Calculated properties

NiSi2 [Fm-3m], Al in solid solution, chemical-potential range limited by precipitation of the pure elements or by vacancies forming spontaneously, without other compounds as competing phases by PBEsol on r²SCAN geometries (remark: not checked against measurements) => equilibrium activation energy of diffusion as an interstitial, from its most stable site (Ni-rich) 5.83 eV, equilibrium activation energy of diffusion as an interstitial, from its most stable site (Si-rich) 5.15 eV
MgO, O-site N (NO), M_tot = 0 μ_B at q = +3, M_tot = 1 μ_B at q = +2 by DFT-r2SCAN (remark: it has rearranged away from the named sites; the spin is unsure; one charge is never the lowest (negative U); one vibration describes it poorly; one charge would lose its carrier to a band; from an extrapolated curve; such values missed their lab check) => Huang Rhys factor (charge +3, from the geometry of charge +2) 21